Simulation summary

Within PBEsol, Ca_Sr (12-fold site) in Sr₃Zn₂Sn₂ in C2/m, no. 12 (on 1 of 15 sublattice sites) is found to have a substitution energy of 0.14 eV.

Sn substituting for Si (site 1 of 3) in Fe4TiSi3 in P4/mmm (1 in 12) was studied in r2SCAN+rVV10, where its substitution energy equals 3.04 eV.